DFT results

At the hybrid DFT (HSE06) level, germanium substituting for phosphorus in zinc-blende indium phosphide in F-43m (charge-state-specific ground-state geometry) shows a one third of the trace of the isotropic elastic dipole tensor, Tr(P)/3, in the -1 charge state with the Fermi energy at the valence-band edge (positive if the defect expands the lattice) of 3.1 eV. According to DFT (r2SCAN), beryllium at a substitutional site in diamond cubic silicon in Fd-3m (charge-state-specific ground-state geometry) has a one third of the trace of the isotropic elastic dipole tensor, Tr(P)/3, in the -2 charge state with the Fermi energy at the valence-band edge (positive if the defect expands the lattice) of -4.5 eV. At the hybrid DFT (HSE06) level, interstitial Li in MgO in Fm-3m (in the lowest form on its migration path) (remark: not checked against measurements) shows a one third of the trace of the isotropic elastic dipole tensor, Tr(P)/3, in the +1 charge state with the Fermi energy at the valence-band edge (positive if the defect expands the lattice) of 8.9 eV. At the DFT (PBEsol) level, tin substituting for ruthenium in CsCl-type ruthenium aluminide (remark: not checked against measurements) shows a diagonal component of the isotropic elastic dipole tensor, P_11 = P_22 = P_33 (positive for lattice expansion) of 11.6 eV.